Simulation summary

| compound | case | method | remark | stable charge with the Fermi level at the VBM of Si [e] | stable charge with the Fermi level at the CBM of Si [e] |
|---|---|---|---|---|---|
| a Si vacancy near the interface of Si4O5N2 on Si(001) | 5.0 Å into the Si from interface 2, at a site bonded to 4 Si | HSE06 | one site in one model; shallow levels aren't counted; the defect moves or rebonds away from this site; a nearby site is lower; a lower state of another sort isn't counted | 0.00 | -1 |
| H_i close to the Si(001)–Si3N4 boundary | 1.3 Å from interface 2 in a-Si3N4, bonded to 1 N for q = +1 and to 1 Si for q = -1 | TASK | one site in one model; shallow levels aren't counted; its depth differs with its charge | 1 | -1 |
| near-interface Si dangling bond with three Si neighbours in HfO2/SiO2/Si(001) | d = 0.6 Å into Si, interface 1: upper Si(001)/SiO2 | HSE06 | one site in one model; shallow levels aren't counted | 0.00 | -1 |
| interstitial hydrogen close to the interface of SiO2 with the (001) face of silicon (model 3) | 5.6 Å from interface 1 in a-SiO2, bonded to 1 O for q = +1 and to 1 Si for q = -1 | HSE06 | one site in one model; shallow levels aren't counted; its depth differs with its charge | 1 | -1 |